First-principles data

We ran DFT-r2SCAN on cubic Pt7Zr (Fm-3m) and found that its E_form is -0.52 eV per atom.

When LaLuCu2O4 (P-3m1) is calculated with DFT-HSE06, the E_form is -2.46 eV per atom.

When Cs4HFBr2 (P2/m) is calculated with PBEsol+D3(BJ) (remark: doubtful: it includes the strain energy of another functional's geometry), the E_form is -1.75 eV per atom.

We ran TM on cubic TaSn3C (Pm-3m) and found that its E_form is 1.03 eV per atom.

When trigonal ScGe2BiSe5 (P3m1) is calculated with rVV10, the E_form is -0.64 eV per atom.

We ran DFT (LDA) on monoclinic SbOCl2Br (C2/m) (remark: doubtful: it includes the strain energy of another functional's geometry) and found that its E_form is -0.96 eV per atom.

When cubic Al8Pt3Ni (Pm-3m) is calculated with MACE-MPA-0 (machine-learned potential), the E_form is -0.78 eV per atom.

When tetragonal SnTl2ZnP4 (I-42m) is calculated with MACE-MPA-0 (machine-learned potential), the E_form is 0.02 eV per atom.

We ran WC on tetragonal SnCdN2 (I-42d) and found that its E_form is 0.02 eV per atom.

When TaGa2 (P4/mmm) is calculated with DFT-PBEsol, the E_form is -0.03 eV per atom.

When monoclinic Cu2B2STe2Se (C2) is calculated with DFT-PBEsol, the E_form is -0.02 eV per atom.

We ran SCAN on Sr2AgGa3 (Pmm2) (remark: doubtful: it includes the strain energy of another functional's geometry) and found that its E_form is -0.50 eV per atom.

We ran r2SCAN+D3(BJ) on Sr2Ag (Pnnm) (remark: doubtful: it includes the strain energy of another functional's geometry) and found that its E_form is -0.11 eV per atom.

When trigonal Mn3Be3Se4Te2 (P3m1) is calculated with DFT-HSE06 (remark: not the ground state; doubtful: it includes the strain energy of another functional's geometry), the E_form is -0.70 eV per atom.

When monoclinic Cu4SiGeTe6 (Cm) is calculated with DFT (LDA) (remark: doubtful: it includes the strain energy of another functional's geometry), the E_form is -0.04 eV per atom.

When hexagonal ZnTi4C2Sb (P-6m2) is calculated with DFT-r2SCAN, the E_form is -0.72 eV per atom.

We ran r2SCAN+SOC on tetragonal SnGaZn2Pd4 (P4/mmm) and found that its E_form is -0.53 eV per atom.

When orthorhombic Al5NP3As (Imm2) is calculated with DFT-r2SCAN, the E_form is -0.72 eV per atom.

We ran PET-OMat-S+D3(BJ) (machine-learned potential) on rhombohedral HgCd3MgS5 (R3m) and found that its E_form is -0.75 eV per atom.

We ran vdW-DF3-opt1 on LiBiCl6 (P312) and found that its E_form is -0.99 eV per atom.

When tetragonal InRu3Nb2 (P4/mmm) is calculated with DFT-r2SCAN, the E_form is -0.30 eV per atom.

We ran DFT-PBEsol on hexagonal VCaB4 (P6/mmm) and found that its E_form is -0.53 eV per atom.

We ran PET-MAD-S 1.6 (machine-learned potential) on tetragonal SnCu2MgTe4 (I-4) and found that its E_form is -0.40 eV per atom.

When Ti3Ru2CoAl3 (P-62m) is calculated with DFT-PBEsol, the E_form is -0.55 eV per atom.

When tetragonal AgMgSr (P4/nmm) is calculated with DFT-PBEsol, the E_form is -0.23 eV per atom.

We ran optB88-vdW on trigonal Sn3TeS3Se2 (P3m1) and found that its E_form is -0.32 eV per atom.

We ran TM on monoclinic Cd6S3Se2Te (C2/m) (remark: doubtful: it includes the strain energy of another functional's geometry) and found that its E_form is -0.50 eV per atom.

When KRb3Tl4S4 (P3m1) is calculated with DFT-r2SCAN, the E_form is -0.86 eV per atom.

We ran PET-OMat-S (machine-learned potential) on tetragonal AlTi2LaC (P4/mmm) and found that its E_form is -0.17 eV per atom.

When orthorhombic Ti2HfO (Cmmm) is calculated with DFT-r2SCAN, the E_form is -1.56 eV per atom.

When rhombohedral CeLi2CsCl6 (R-3) is calculated with DFT-PBEsol, the E_form is -2.06 eV per atom.

When tetragonal Rh2RuCuSc8 (I4/mmm) is calculated with DFT-PBEsol, the E_form is -0.44 eV per atom.